| compound | space group | case | method | remark | result |
|---|---|---|---|---|---|
| RuPt2AgRh4 | R-3m | - | MACE-MPA-0 (machine-learned potential) | - | formation energy 0.32 eV per atom |
| Ge7Si | P-4m2 | +2% uniaxial strain along [100] | PET-OMAD-S (machine-learned potential) | - | volume 22.6 Å³ per atom |
| monoclinic CsHS | P21/m | cell parameters taken from CsHSe | DFT-r2SCAN | - | mean electron effective mass 0.41 electron masses |
| orthorhombic Mg2NiO4 | Cmmm | - | DFT-r2SCAN | - | volume 9.9 Å³ per atom |
| rhombohedral ordered Cd0.25Zn0.75O | R-3m | biaxial ε∥ = +1%, (0001) plane | DFT-r2SCAN | - | median energy of the optical transitions 7.528 eV; energy relative to the unstrained cell 2.086 meV/atom; mean in-plane stress, positive in tension 2.946 GPa |
| orthorhombic Hf2ZrTi3Sn3 | Amm2 | - | r²SCAN+SOC | - | volume 20.5 Å³ per atom |
| BaCuAsF | P4/nmm | - | TM | - | density of states within about 0.2 eV of the Fermi level 0.358 states/eV per atom |
| cubic BaNbO3 | - | biaxial ε∥ = +1%, (111) plane | DFT-PBEsol | - | density of states within about 0.2 eV of the Fermi level 0.250 states/eV per atom; energy relative to the unstrained cell 2.396 meV/atom; mean in-plane stress, positive in tension 2.976 GPa |
| W2CoPt9 | P4/mmm | - | DFT-PBEsol | without LO-TO splitting | highest zone-center phonon frequency 185 cm⁻¹ |
| LaCdPS | R-3m | - | PET-MAD-S 1.6 (machine-learned potential) | - | elastic constant C44 27.16 GPa; Poisson's ratio (Hill average) 0.318; longitudinal speed of sound in a polycrystal 4.186 km/s; transverse speed of sound in a polycrystal 2.163 km/s; elastic Debye temperature 246.0 K |
| triclinic BaSi7P10 | P1 | biaxial ε∥ = +0.8%, (001) plane | DFT-r2SCAN | doubtful | hole mass (harmonic mean over directions) 1.314 m_e |
| trigonal SrGaSiH | P3m1 | biaxial ε∥ = +1.2%, (10-10) plane | DFT-HSE06 | - | mean electron effective mass 0.27 electron masses |